Calculated properties

Sc2GaInN4 (P-42m), cell parameters taken from InGaAl2N4
functional: PET-OMAD-S+D3(BJ) (machine-learned potential)
remark: without LO-TO splitting
highest phonon wavenumber at q = 0 (without LO–TO splitting): 766 cm⁻¹

Sn8Cu3Au5 (P2/m)
functional: DFT-PBEsol
cell parameter a: 7.460 Å
b lattice parameter: 4.214 Å
cell parameter along the c axis: 10.63 Å
theoretical density: 10.56 g/cm^3
average distance from each atom to its closest neighbor: 2.684 Å
β (conventional cell): 90.25 degrees